{"formula": "clean (111) surface of iridium", "case": "surface Ir atom (bonded to 9 Ir, and to Zr of the adsorbate; level with the adsorbate-free surface's top heavy atom) beside intact adsorbed ZrCl4, coverage = 0.98/nm2", "xc": "PBEsol ΔSCF on r²SCAN+rVV10 geometries", "remark": "its lab check passed, but had no case like this", "EB(Ir 4f7/2) (EF = 0, calibrated to one experimental line) [eV]": 60.42, "EB(Ir 4f7/2) − EB(substrate Ir 4f7/2) [eV]": -0.38}